Computed values

Q: What does optB88-vdW//rev-vdW-DF2 give for CCCHO on Ru(10-15) (remark: the same calculation in rev-vdW-DF2 missed its lab check)?
A: The formation energy E_f with respect to gaseous CH₄, H₂O and H₂ is 3.06 eV.

Task: estimate the RPBE//rev-vdW-DF2 result for MoH(EtCp)2 adsorbed on Mo(110) (remark: the same calculation in rev-vdW-DF2 missed its lab check).
Answer: formation energy referenced to solid Mo and gas-phase CH₄ and H₂ 14.56 eV

Q: What does DD-PBE0 give for F interstitial in low-density amorphous InGaZnO₄ (5.53 g/cm³) (site of a twofold-coordinated fluoride anion at charge -1, F–Ga and F–In distances of 1.94 and 2.17 Å respectively, Fermi energy at the conduction band edge, with respect to ½F₂) (remark: a learned potential made the glass; not checked against measurements; one site in one model)?
A: The energy required to form the defect in charge state -1 is -4.01 eV.

Q: What does rev-vdW-DF2 give for Si(ads) on Rh(111) predosed with Si to 9.9 atoms per nm² (cell cross-section 1.01 nm^2) (remark: this method missed its lab check on clean surfaces)?
A: The reaction energy of formation from gaseous SiH₄ and gaseous H₂ is -0.65 eV and the change in adsorbate binding energy from the clean surface (positive = weakened, negative = strengthened) is 0.84 eV.